Computed values

rev-vdW-DF2 gives Al(C2H5)Br2 adsorbed on Al/Sc-terminated Al3Sc(111) (remark: some starts fell apart, so it may be short-lived) a minimum Al-Al bond length between adsorbate and surface of 2.62 Å, a nearest-neighbour Al_ads–Sc_surf distance of 3.19 Å, a nearest-neighbour Br_ads–Sc_surf distance of 2.81 Å, a length of the longest Al-Br bond within the adsorbed species of 2.59 Å, an internal Al-C bond length of the adsorbate of 1.98 Å and a d_C–C of the adsorbed species of 1.53 Å. rev-vdW-DF2 gives Al(EtCp)(CH3)2 adsorbed on Al-terminated RuAl(100) a minimum Al-Al bond length between adsorbate and surface of 2.50 Å, a nearest-neighbour Al_ads–Ru_surf distance of 2.70 Å, a nearest-neighbour C_ads–Al_surf distance of 2.10 Å, a length of the longest Al-C bond within the adsorbed species of 2.37 Å and a largest C-C bond length inside the adsorbate of 1.59 Å. rev-vdW-DF2 gives AlH(CH$_3$)$_2$ on the Al-precovered (12.8 atoms nm⁻²), Al/Ni-terminated NiAl(110) surface (slab cell with a surface area of 0.94 nm²) a minimum Al-Al bond length between adsorbate and surface of 2.77 Å, a nearest-neighbour H_ads–Al_surf distance of 1.71 Å, a length of the longest Al-C bond within the adsorbed species of 1.98 Å and an internal Al-H bond length of the adsorbate of 1.82 Å. rev-vdW-DF2 gives Al(N(CH3)2)2Cp adsorbed on Al-terminated θ-CuAl2(001) a minimum Al-Al bond length between adsorbate and surface of 2.65 Å, a nearest-neighbour N_ads–Al_surf distance of 2.02 Å, a length of the longest Al-N bond within the adsorbed species of 1.97 Å, a length of the longest C-N bond within the adsorbed species of 1.49 Å, an internal Al-C bond length of the adsorbate of 2.05 Å and a largest C-C bond length inside the adsorbate of 1.47 Å. rev-vdW-DF2 gives AlH$_3$ surface species on an Al$_3$Ti(110) slab with aluminum termination a minimum Al-Al bond length between adsorbate and surface of 2.64 Å, a nearest-neighbour Al_ads–Ti_surf distance of 2.79 Å, a nearest-neighbour H_ads–Al_surf distance of 1.73 Å and a length of the longest Al-H bond within the adsorbed species of 1.81 Å. rev-vdW-DF2 predicts that Al(N(CH$_3$)$_2$)2F adsorbed on the Al-terminated γ-TiAl(110) surface has a minimum Al-Al bond length between adsorbate and surface of 2.67 Å, a nearest-neighbour Al_ads–Ti_surf distance of 2.72 Å, a nearest-neighbour N_ads–Al_surf distance of 2.09 Å, a nearest-neighbour F_ads–Al_surf distance of 1.91 Å, a length of the longest Al-N bond within the adsorbed species of 1.97 Å and an internal C-N bond length of the adsorbate of 1.48 Å.